Calculated properties

monoclinic HfO2 [P21/c], Li on Hf's site, net spin 1 μB at charge 0 and 0 μB at charge -1 / DFT (r2SCAN) (remark: such barriers missed their lab check, and real ones can be far lower) / classical capture barrier from the configuration-coordinate curves (electron capture at charge 0): 1.20 eV
FeSi-type PdAl / optB88-vdW//rev-vdW-DF2 (remark: not checked against measurements; counts from a falsely ferromagnetic state of an element) / harmonic free energy of formation at 200 °C: -0.886 eV/atom / harmonic free energy of formation at 300 °C: -0.883 eV/atom / harmonic free energy of formation at 400 °C: -0.880 eV/atom
HfO2 in the monoclinic P21/c structure with 4.69% O-site vacancies, uncompensated, no external stress, supercell composition Hf32O61 / DFT (r2SCAN) (remark: not checked against measurements) / mean static permittivity (at fixed strain): 18.0 / mean optical permittivity: 5.14 / lowest principal static permittivity (at fixed strain): 14.7 / middle principal static permittivity (at fixed strain): 18.6 / highest principal static permittivity (at fixed strain): 20.6
clean Ru(0001) vs. methylated amorphous SiO2 as a proxy for SiOCH, with Si-CH3 and OH densities of 2.8 and 1.4 nm⁻², initial uptake of bis(2,4-dimethylpentadienyl)ruthenium after the inhibitor bis(dimethylamino)dimethylsilane (100 Pa; a full layer wherever it stays), at 10 Pa precursor / transition-state theory on optB88-vdW//r²SCAN+rVV10 (no better than guessing on published processes) (remark: r2SCAN+rVV10 missed its lab check on sticking probabilities; first steps on ideal surfaces, not a film's selectivity; one patch of a glass that a learned potential made; the slab may have a lower form; this approach missed its lab check on selectivity; uptake on Ru(0001) may be too high; uptake on SiOCH is rough) / log10 of the uptake rate on Ru(0001) over that on SiOCH (150 °C): 9.2 / log10 of the uptake rate on Ru(0001) over that on SiOCH (250 °C): 7.0 / log10 of the uptake rate on Ru(0001) over that on SiOCH (350 °C): 5.6
gaseous n-Si4H10, name: tetrasilane / ωB97M-V//ωB97X-D3(BJ) / Si 3p share of the orbital emptied by vertical ionization: 83 % / H 1s share of the orbital emptied by vertical ionization: 10 % / share of the orbital emptied by vertical ionization that lies outside the free atoms' occupied shells: 5 % / root-mean-square radius of the orbital emptied by vertical ionization: 2.2 Å
ZnF2(110), reaction Zn* + 2 F* + 2 HNMe2(g) → Zn vacancy + Zn(NMe2)2(g) + 2 HF(g) at a top Zn atom (originally bonded to 5 F), 1.65 nm² cell / r²SCAN+rVV10 (remark: this method missed its lab check on which materials etch) / overall reaction energy per atom removed: 5.27 eV
zinc-blende boron monophosphide, substitutional silicon on the boron site (SiB), charge state +1, free-carrier scattering neglected, defect concentration 1 × 10²⁰ cm⁻³ / r²SCAN + T-matrix and Boltzmann transport (remark: this method missed its lab check on dopants that give free carriers) / mean phonon-defect scattering rate from the mass change alone (1.5 THz): 0.011 ns⁻¹ / mean phonon-defect scattering rate from the mass change alone (2 THz): 0.036 ns⁻¹ / mean phonon-defect scattering rate from the mass change alone (3 THz): 0.21 ns⁻¹ / mean phonon-defect scattering rate from the mass change alone (4 THz): 0.79 ns⁻¹ / mean phonon-defect scattering rate from the mass change alone (6 THz): 8.6 ns⁻¹ / mean phonon-defect scattering rate from the mass change alone (8 THz): 28 ns⁻¹
4H-carborundum, magnesium–hydrogen defect pair (Mg_Si–H_i), 4H polytype, charge 0, spin 1/2, on the quasi-cubic site of Si, about C1 symmetry, nucleus: Si with 4 C at 1.86 to 1.91 Å, 1.87 Å from the atom with the most spin / DD-PBE0 on HSE06 geometries / net spin on the atom (in its Voronoi cell): 0.005 electrons
first intermediate in the aqueous cleavage of the Si-H bond of Si(SiH3)(PH2)(OH)-H (a cluster model of silicon with phosphorus) by F⁻, 3 further explicit waters, etchant at 1 mol/L, associative path; at this point: adduct / B3LYP-D4/C-PCM / Si-H distance (bond to the leaving group): 1.493 Å / Si-F distance (new bond): 1.806 Å / angle between the new bond and the bond to the leaving group: 88 degrees
2H-WS2 [P63/mmc], Bi on W's site / r²SCAN+rVV10 with HSE06 band edges (remark: not converged with the cell's size; a lower state may be missing; this method missed its lab check on levels) / zero phonon line (electron capture at charge 0): 1.23 eV / relaxation energy (electron capture at charge 0): 0.02 eV / emission width at 300 K (electron capture at charge 0): 0.08 eV
amorphous In-Ga-Zn-O (In:Ga:Zn = 1:1:2), Zn atom (bonded to 4 O; to 5 O without the defect; 2.33 Å from the defect) at an O vacancy holding one H (charge -1; as H on metal; the missing O was bonded to 1 In, 1 Ga and 2 Zn; nearest metals Zn at 2.0 Å, Ga at 2.0 Å, In at 2.1 Å, Zn at 2.3 Å and Zn at 3.4 Å) / DFT (r2SCAN) (remark: such values missed their lab check; a learned potential made the glass; it may ionize in a larger cell; metals trap two of the electrons, and in HSE06 such forms are almost never as stable as charge +1) / quadrupole coupling C_Q of ⁶⁷Zn: 23.2 MHz / field-gradient asymmetry η: 0.52
InGaZnO4 with an amorphous structure, O atom (bonded to 1 In and 2 Ga; 2.73 Å from the defect) at interstitial H (charge -1; as H on metal; nearest metals Zn at 1.6 Å, Ga at 1.8 Å, Ga at 2.7 Å, In at 3.1 Å and Ga at 3.3 Å) / HSE06 on r²SCAN geometries (remark: such values missed their lab check; a learned potential made the glass; usually not the lowest form at this charge) / quadrupole coupling C_Q of ¹⁷O: 5.12 MHz